Calculated properties

Crystal & Case & Functional & Result \\
\hline
clean Ge(111) 2×2 surface with Ge adatoms & neutral S atom on Ge's site, surface supercell of 1.66 nm² & r2SCAN+rVV10 & mean length of the S atom's bonds to the host (in the top atomic layer (a threefold site)) 2.40 Å; mean length of the S atom's bonds to the host (in the third atomic layer) 2.48 Å; mean length of the S atom's bonds to the host (in the sixth atomic layer) 2.52 Å \\
H-covered Si(001)-2×1, strained by +1.5% in its plane & neutral S atom on Si's site, 2.44 nm² cell & r2SCAN+rVV10 & mean length of the S atom's bonds to the host (in the fourth atomic layer (between the dimer rows)) 2.51 Å; mean length of the S atom's bonds to the host (in the fourth atomic layer (under a dimer row)) 2.42 Å; mean length of the S atom's bonds to the host (in the sixth atomic layer) 2.48 Å; mean length of the S atom's bonds to the host (in the ninth atomic layer) 2.48 Å; mean length of the S atom's bonds to the host (in the top atomic layer, without that site's H) 2.34 Å \\